Calculated properties

DFT-HSE06 predicts that Cd3Hg2Zn3S8 [P3m1] has a mean atomic volume of 24 Å3/atom.
DFT-r2SCAN predicts that rhombohedral B2 In3 P5 [R$\bar{3}$m, #166] has an average DOS within approximately ±0.2 eV of the Fermi level of 0.320 states/eV per atom.